formula	system	method	remark	C_Q (e²qQ/h) of ¹⁷O [MHz]
reduced-density amorphous InGaZnO4 (ρ = 5.53 g cm⁻³)	O atom (bonded to 1 In and 2 Ga at 1.86 to 2.17 Å), melt-quench model no. 2, without defects	HSE06 on r2SCAN geometries	such values missed their lab check; a learned potential made the glass	3.70